According to G0W0@r2SCAN, Cs2ScInBr6 in Fm-3m (gap: G0W0, wavelength: 589, thickness: 500) has a calculated G0W0 band gap to which the spectrum is shifted of 4.12 eV.
As measured, Nb2O5 (phase not stated) has a band gap of 3.4 eV (approximate). At the G0W0@r2SCAN level, Nb2O5 (diniobium pentoxide) in No. 141 (gap: G0W0, wavelength: 589, thickness: 500) shows a calculated G0W0 band gap to which the spectrum is shifted of 3.05 eV.
At the G0W0@r2SCAN level, Al2 Se4 Sr1 in No. 97 shows a calculated G0W0 band gap to which the spectrum is shifted of 4.70 eV and a calculated G₀W₀ gap of 4.70 eV.
At the G0W0@r2SCAN level, Li1 Mo1 O6 Ta1 in No. 113 shows a calculated G0W0 band gap to which the spectrum is shifted of 4.12 eV and a calculated G₀W₀ gap of 4.12 eV.
At the G0W0@r2SCAN level, Cl6 Mg1 Te1 in No. 163 shows a calculated G0W0 band gap to which the spectrum is shifted of 4.82 eV and a calculated G₀W₀ gap of 4.82 eV.
At the G0W0@r2SCAN level, Ba3(BO3)P in P63/mmc shows a calculated G0W0 band gap to which the spectrum is shifted of 2.90 eV and a calculated G₀W₀ gap of 2.90 eV.